DFT results

Crystal  Symmetry  Case  observed  Theory  Remark  Result
tetragonal FePd₈ (110)  I4/mmm, No. 139  11.6-Å-thick slab  -  BEEF-vdW  -  E_vac − E_F 5.16 eV
orthorhombic LaPS  Pnma, No. 62  Si substituting for P, Si doping level: 12.5%  -  r2SCAN+D3(BJ)-ATM  doubtful: the moment doesn't fit the electron count, so bands are partly filled on this k-mesh  total magnetic moment per cell 0.875 μB; max. atomic spin moment m_s 0.150 μB
UFe2Si2  I4/mmm  (100) surface, 7.8 Å film  -  vdW-DF-cx+SOC  doubtful  magnetic moment per atom 0.03 μ_B/atom
GeS₂Se₄Sn₂  -  two-dimensional crystal  -  MS2  -  CBM depth below vacuum 5.39 eV
rhombohedral InPSZn (112̄0)  R3m, No. 160  16.0-Å-thick slab  -  DFT (LDA)  -  ionisation energy 5.52 eV
hexagonal CoIrRu₂ (112̄0)  P6̄m2, No. 187  5.3-Å-thick slab  -  DFT-r2SCAN  -  E_vac − E_F 4.56 eV
orthorhombic MoTe₈TiW₂  Pmm2, No. 25  neutral Te vacancy defect (next to 2 Mo and 1 W), supercell size: 24 atoms  -  DFT-r2SCAN  -  density of states N(E) averaged over approximately E_F ± 0.4 eV 0.467 states/eV per atom
cinnabar-type mercury oxide  -  H substituting for O, H doping level: 3.7%  undoped HgO (Pnma): band gap = 2.21 eV (300 K)  MS1  -  calculated max. energy gap near E_F 1.579 eV; calculated energy of the lowest unoccupied state relative to the highest occupied state 0.000 eV
PbSnS2  C2/m  (010) surface, 4.1 Å film  -  WC  -  ionisation energy 4.62 eV
tetragonal HfPdZn₄ (101)  P4/mmm, No. 123  11.5-Å-thick slab  -  MS-PBEl  -  density of states N(E) averaged over approximately E_F ± 0.2 eV 0.515 states/eV per atom
tetragonal Fe₄Pd₅ (110)  I4/mmm, No. 139  11.3-Å-thick slab  -  HSE12  doubtful: it includes the strain energy of another functional's geometry  surface energy 1.11 J m⁻²
orthorhombic Al₂InMgSr  Imm2, No. 44  neutral O at an interstitial site, 25-atom simulation cell, with respect to the elemental phases  -  DFT-HSE06  doubtful: it includes the strain energy of another functional's geometry  formation enthalpy -3.83 eV
orthorhombic CoFeGe₄  Cmmm, No. 65  -  -  optB88-vdW  -  magnetic moment per atom 0.08 μ_B/atom
tetragonal Al₅NbTiW  P4/mmm, No. 123  -  -  rev-vdW-DF2  -  density of states N(E) averaged over approximately E_F ± 0.4 eV 0.585 states/eV per atom
tetragonal Al₂Co₃Ti₅ (110)  P4/mmm, No. 123  8.1-Å-thick slab  -  DFT-PBEsol  doubtful: two programs disagree under PBEsol  magnetic moment per atom 0.01 μ_B/atom
tetragonal BePbSb₂  I4̄2d, No. 122  -  -  PET-OMAD-S (machine-learned potential)  -  bulk modulus B 46 GPa
monoclinic AuCa₄Pt (001)  C2/c, No. 15  5.5-Å-thick slab  -  SevenNet-0 (machine-learned potential)  -  surface energy 0.38 J m⁻²
tetragonal Ag₂HgO₄  I4₁/a, No. 88  -  -  DFT-PBEsol  -  CBM effective mass 2.43 m_e
Pt5Zn2Al  Pbam  Pd substituting for Pt (next to 1 Al, 7 Pt and 4 Zn), 1 in 20  -  DFT-HSE06  -  density of states N(E) averaged over approximately E_F ± 0.4 eV 0.269 states/eV per atom
tetragonal BMgPtRh₂  P4/mmm, No. 123  neutral Rh-on-Mg antisite defect, 30-atom simulation cell, with respect to the elemental phases  -  PET-MAD-S 1.6 (machine-learned potential)  -  formation enthalpy 2.96 eV
tetragonal AgAl₄Cu₃La₂  P4̄m2, No. 115  neutral Al vacancy defect (site 3 of 3), supercell size: 30 atoms  -  DFT-r2SCAN  -  average nearest-neighbor outward relaxation at the defect site -0.101 angstrom; max. displacement of host atoms 0.423 angstrom
monoclinic ordered Ga₀.₅Al₀.₅P₀.₅Sb₀.₅  Cm, No. 8  -  -  DFT-r2SCAN  -  CBM effective mass 0.23 m_e
hexagonal GaLaNi  P6₃/mmc, No. 194  neutral Ga vacancy defect, supercell size: 24 atoms  -  WC  -  density of states N(E) averaged over approximately E_F ± 0.4 eV 0.945 states/eV per atom
orthorhombic Br₂Cl₂Cs₂Pt  Pmm2, No. 25  -  -  r2SCAN+D3(BJ)  -  average volume per atom 38.4 Å3/atom
monoclinic Mo₄TaTi₂W₂ (001)  C2/m, No. 12  13.4-Å-thick slab  -  EAM (force field)  -  surface energy 1.72 J m⁻²
tetragonal AgGa₃Ge₄Sr₂  P4̄m2, No. 115  -  -  DFT (LDA)  -  density of states N(E) averaged over approximately E_F ± 0.4 eV 0.329 states/eV per atom
CsGaH4  Pnma  (100) surface, 14.8 Å film  -  DFT-HSE06  -  ionisation energy 6.79 eV
orthorhombic Mg₂RaS₃ (010)  Immm, No. 71  13.0-Å-thick slab  -  DFT-HSE06  -  calculated minimum direct energy gap 3.091 eV
orthorhombic ordered Sc₀.₂₅Ga₀.₅Al₀.₂₅N  Amm2, No. 38  -  -  DFT-PBEsol  -  calculated max. energy gap near E_F 2.338 eV; calculated energy of the lowest unoccupied state relative to the highest occupied state 2.338 eV
ZrTa2N  P4/nmm  (100) surface, 9.9 Å film  -  DFT-PBEsol  -  surface energy 2.71 J m⁻²
ZrTi3Pd12  P4/mmm  -  -  v2-sregTM  -  density of states N(E) averaged over approximately E_F ± 0.4 eV 0.818 states/eV per atom
RhAl8  I4/mmm  -  -  MACE-MPA-0 (machine-learned potential)  -  E_f -0.21 eV/atom